ωB97M-V without VV10//ωB97X-D3(BJ) run on gaseous Zr(NMe2), name: (dimethylamido)zirconium (remark: a ground state's spin is unsure) finished: dipole moment = 1.54 D
r2SCAN+rVV10 run on bare Ru(0001), reaction [C6H17N2Si]* + RuCp2 → C5H5* + [C6H17N2Si]Ru(C5H5)* (RuCp2 = bis(cyclopentadienyl)ruthenium) at a full inhibitor layer of bis(dimethylamino)dimethylsilane (bound by SiMe2(NMe2)2 → SiC6H17N2* + ½ H2; 1.9 per nm²), less one molecule per cell,, 1.57 nm² cell (remark: not checked against measurements) finished: reaction energy (from the separated reactants to the adsorbed products) = 0.13 eV
r2SCAN+rVV10 run on Pt(001)/P4mm-PbTiO3(001)/Pt(001) junction in short circuit, 17 cation planes thick, ending in PbO, fcc Pt strained to fit the film, abrupt single-domain model, with Ca in place of all the outermost cations at its top interface, polarized toward the top interface, planes counted from the interface that the polarization points away from (remark: not checked against measurements) finished: density of states at the Fermi level in cation plane 7 = 1.8e-05 per eV per cation, density of states at the Fermi level in cation plane 8 = 1.6e-05 per eV per cation, density of states at the Fermi level in cation plane 9 = 1.4e-05 per eV per cation, density of states at the Fermi level in cation plane 10 = 4.4e-05 per eV per cation, density of states at the Fermi level in cation plane 11 = 0.00011 per eV per cation, density of states at the Fermi level in cation plane 12 = 0.0052 per eV per cation
TASK on r2SCAN geometries run on heavily doped Ge (Fd-3m) with Al substituting for 1.85% of the host atoms (8.1×10²⁰ cm⁻³), periodic arrangement of neutral dopant atoms, undoped bulk r2SCAN cell dimensions, without spin-orbit coupling, E_CBM evaluated at L (remark: not checked against measurements) finished: Fermi level below the valence band edge = 0.387 eV, Fermi level below the conduction band edge = 1.160 eV
DFT-r2SCAN run on amorphous In-Ga-Zn oxide (In:Ga:Zn = 1:3:2), O atom (bonded to 1 In and 2 Ga; 3.99 Å from the defect) at an O vacancy holding one H (charge +1; as H on metal; the missing O was bonded to 2 In, 1 Ga and 1 Zn; nearest metals In at 2.1 Å, In at 2.2 Å, Ga at 2.2 Å, Zn at 2.6 Å and Zn at 3.6 Å) (remark: such values missed their lab check; a learned potential made the glass) finished: quadrupole coupling C_Q of ¹⁷O = 4.48 MHz, field-gradient asymmetry η = 0.32
LAK on r2SCAN geometries run on amorphous In-Ga-Zn-O (In:Ga:Zn = 2:2:1), O atom (bonded to 3 In and 1 Ga at 1.87 to 2.28 Å), quenched sample no. 3, free of defects (remark: such values missed their lab check; a learned potential made the glass) finished: quadrupole coupling C_Q of ¹⁷O = -2.75 MHz
DFT-HSE06 run on 4H-silicon carbide, pair made of a carbon interstitial and the oxygen interstitial, 4H polytype, charge +1, spin 1/2, about Cs symmetry, nucleus: C with 4 Si at 1.79 to 1.91 Å, 2.85 Å from the atom with the most spin, mean of 2 alike finished: isotropic ¹³C hyperfine coupling a = 24.2 MHz, axial ¹³C hyperfine coupling b (A∥ = a + 2b) = 3.14 MHz, net spin on the atom (in its Voronoi cell) = 0.029 electrons, net s spin on the atom (in its PAW sphere) = 0.004 electrons, net p spin on the atom (in its PAW sphere) = 0.015 electrons
r2SCAN+rVV10 run on 6-cation-layer free-standing (10-10) slab of hexagonal wurtzite ZnO (P63mc), 2×1 cell, with 2 × (O replaced by 2 F) on each face per 34 Å² cell (remark: not checked against measurements) finished: change from the bulk in the spacing between cation layers 1 and 2 (counted from the surface, mean of both faces) = 9.5 %, change from the bulk in the spacing between cation layers 2 and 3 (counted from the surface, mean of both faces) = -0.3 %, change from the bulk in the spacing between cation layers 3 and 4 (counted from the surface, mean of both faces) = 0.0 %
r2SCAN+rVV10 run on W(110) (clean surface), surface W atom (bonded to 10 W, and to O of the adsorbate; 0.2 Å above the adsorbate-free surface's top heavy atom; one of 3 alike) beside intact adsorbed Hf(OMe)4, surface coverage 0.88 nm⁻² finished: shortest bond length W-W = 2.72 Å, longest bond length W-W = 3.23 Å, bond length W-O (to the adsorbate) = 2.09 Å
transition-state theory on optB88-vdW//r2SCAN+rVV10 (no better than guessing on published processes) run on Cu(111) (clean) vs. a-HfO2 (6.7 OH nm⁻²), initial uptake of tetrakis(tert-butoxo)hafnium after the inhibitor butylphosphonic acid (100 Pa; a layer with a one-molecule gap in each cell wherever it stays), gas-phase precursor at a pressure of 10 Pa (remark: r2SCAN+rVV10 missed its lab check on sticking probabilities; first steps on ideal surfaces, not a film's selectivity; one patch of a glass that a learned potential made; the limits are for a further step that takes 1 s or no time; this approach missed its lab check on selectivity; uptake on Cu(111) is rough; uptake on HfO2 is rough) finished: lower limit of log10 of the uptake rate on Cu(111) over that on HfO2 (150 °C) = -31.9, lower limit of log10 of the uptake rate on Cu(111) over that on HfO2 (250 °C) = -25.7, lower limit of log10 of the uptake rate on Cu(111) over that on HfO2 (350 °C) = -21.4, upper limit of log10 of the uptake rate on Cu(111) over that on HfO2 (150 °C) = -28.3, upper limit of log10 of the uptake rate on Cu(111) over that on HfO2 (250 °C) = -22.6, upper limit of log10 of the uptake rate on Cu(111) over that on HfO2 (350 °C) = -18.6
r2SCAN-D4//ωB97X-D3(BJ) run on gaseous PHMe, name: hydrido(methyl)phosphorus (remark: not checked against measurements) finished: vertical ionization energy = 9.06 eV, adiabatic ionization energy = 8.89 eV, vertical electron affinity = 0.66 eV, adiabatic electron affinity = 0.73 eV, anion vertical detachment energy = 0.74 eV
r2SCAN+rVV10 run on monoclinic (P21/c) ZrO2 with Ba on 6.25% of the cation sites and Mo on 6.25% of the cation sites, stress-free, one quasi-random Zr28Ba2Mo2O64 cell (remark: the monoclinic phase is strongly distorted) finished: monoclinic angle = 97.2 degrees, volume per cation site = 36.42 Å³
ωB97M-V//r2SCAN+rVV10 run on acetylacetone (enol) adsorbed on bare monoclinic HfO2(001), coverage 0.95 × 10¹⁴ cm⁻², molecular state (remark: the surface is metastable, as it has a lower form; at best metastable, as a reacted form is lower in r2SCAN+rVV10; a bond of the surface opens) finished: adsorption energy (negative if bound) = -3.05 eV
DFT-HSE06 run on monoclinic InGaZnO4 (IGZO) in P2/m, pair made of an indium vacancy defect and the hydrogen interstitial, ordered cations, ground-state configuration in each charge state (remark: not checked against measurements) finished: lowest principal value of the elastic dipole (positive if it expands the crystal) (charge -2, Fermi level at the valence band top) = -1.9 eV, middle principal value of the elastic dipole (positive if it expands the crystal) (charge -2, Fermi level at the valence band top) = 1.0 eV, highest principal value of the elastic dipole (positive if it expands the crystal) (charge -2, Fermi level at the valence band top) = 3.4 eV
RPBE//r2SCAN+rVV10 run on OH-terminated amorphous SiO2 (4.1 OH/nm²), reaction O-H* + O-Mg(C5H5)* → (O)2Mg* + CpH (later ligand exchange; following O-H* + MgCp2 → O-Mg(C5H5)* + CpH; the grafted Mg is bonded to one O and one OH of the surface), 1.45 nm² surface cell (remark: r2SCAN+rVV10 missed its lab check on barriers; one patch of a glass that a learned potential made) finished: activation barrier = 0.63 eV, reverse barrier (from the adsorbed products) = 0.42 eV, overall barrier (largest rise from any state to a later one, desorption included) = 0.68 eV
vdW-DF2 run on NbCl5 on O-precovered Ir(111) (quarter monolayer, fcc hollows, 2×2 periodicity), coverage 0.98 × 10¹⁴ cm⁻², molecular state (remark: partly dissociated, with a bond stretched by over 18%; at best metastable, as a reacted form is lower in r2SCAN+rVV10; a bond of the surface opens) finished: shortest bond from adsorbate Nb to surface O = 1.83 Å
CCSD(T)//PBE0-D3(BJ) run on the gas-phase reaction Ir(iPr-amd)(C2H4)2 → Ir(iPr-amd)(C2H4) + C2H4, iPr-amd: N,N'-diisopropylacetamidinato (remark: not checked against measurements) finished: bond dissociation enthalpy at 298 K = 205.7 kJ/mol
DFT-HSE06 run on α-Al2O3 in R-3c, vacancy of Al, net spin 2 μB at charge +1 and 3 μB at charge 0, in a metastable form at charge +1 (remark: may be a broken-symmetry spin state; the spin is unsure) finished: mass-weighted displacement ΔQ between the charge states (+1/0) = 1.54 amu^½ Å, largest displacement of an atom between the charge states (+1/0) = 0.15 Å
ωB97M-V/SMD//B3LYP-D4 run on aqueous-phase peroxyacetic acid oxidation of the Si-H bond in a Si(GeH3)(SiH3)(OH)-H cluster representing SiGe, explicit solvation by 3 extra waters, 1 molar etchant, oxidation in more than one elementary step (remark: this method missed its lab check) finished: gas-phase electronic part of the Gibbs energy barrier at 25 °C = 58.4 kJ/mol, continuum solvation part of the Gibbs energy barrier at 25 °C = -10.5 kJ/mol, zero-point part of the Gibbs energy barrier at 25 °C = 0.0 kJ/mol, thermal enthalpy part of the Gibbs energy barrier at 25 °C = 0.5 kJ/mol, entropic (-TΔS) part of the Gibbs energy barrier at 25 °C = 53.4 kJ/mol
DFT-r2SCAN run on cubic Mo (molybdenum) in Im-3m, equitriaxial tensile stress state (remark: past the first instability in r2SCAN) finished: shortest Mo-Mo distance (among the unstrained crystal's neighbours, at the highest stress) = 3.17 Å, longest Mo-Mo distance (among the unstrained crystal's neighbours, at the highest stress) = 3.66 Å
DFT-r2SCAN run on hafnon (hafnium silicate), pair made of a substitutional fluorine impurity at the oxygen site and an oxygen vacancy defect, lowest-energy structure taken separately for each charge (remark: not checked against measurements) finished: lowest principal value of the elastic dipole (positive if it expands the crystal) (charge -1, Fermi level at the valence band top) = -4.3 eV, middle principal value of the elastic dipole (positive if it expands the crystal) (charge -1, Fermi level at the valence band top) = -1.1 eV, highest principal value of the elastic dipole (positive if it expands the crystal) (charge -1, Fermi level at the valence band top) = 3.3 eV
DFT-r2SCAN run on Rh in Fm-3m, free-standing 1.76 nm thick (111) film, 8 atomic layers, with 8 N atoms/nm² adsorbed in an ordered layer on the top face (remark: magnetic here, unlike the bulk, perhaps spuriously; functionals differ widely on its moments; the adsorbed layer is unstable against desorbing as molecules) finished: largest atomic magnetic moment = 0.32 μB, lowest atomic magnetic moment (negative if opposed to the largest) = -0.05 μB, net sum of the atomic magnetic moments (per 17-atom cell) = 0.73 μB
DFT-r2SCAN run on amorphous ternary oxide containing indium and gallium in a mole ratio of 3 to 1, In atom (neighbours O at 2.11, 2.12, 2.14, 2.19 and 2.20 Å; nearest metal Ga at 2.91 Å; 2.12 Å from the defect) at an O vacancy (charge +1; the missing O was bonded to 1 In and 2 Ga; nearest metals Ga at 1.7 Å, In at 2.1 Å, Ga at 2.1 Å, Ga at 3.2 Å and In at 3.2 Å) (remark: a learned potential made the glass; this form is never the stable one in HSE06) finished: net s spin on the atom (in its PAW sphere) = 0.016 electrons, net p spin on the atom (in its PAW sphere) = 0.027 electrons, net d spin on the atom (in its PAW sphere) = 0.018 electrons
r2SCAN molecular dynamics run on Si3N4, recoiling N atom, β-Si3N4 structure, off the threefold axes, bonded to 3 Si, 182-atom cell at 0 K, kicked about 3° off the line of one of its bonds, towards that neighbour, 3° from pointing at a bonded neighbour, 90° from the c axis, on a line that passes 0.1 Å from the Si atom 1.7 Å ahead, one trajectory after a recoil of 46.9 eV finished: distance of the struck atom from its site (at 26.1 fs) = 1.42 Å, distance of the struck atom from its site (at 38.65 fs) = 1.71 Å, distance of the struck atom from its site (at 59.4 fs) = 0.83 Å, distance of the struck atom from its site (at 86.71 fs) = 0.98 Å, distance of the struck atom from its site (at 129.64 fs) = 0.39 Å, distance of the struck atom from its site (at 195.66 fs) = 0.41 Å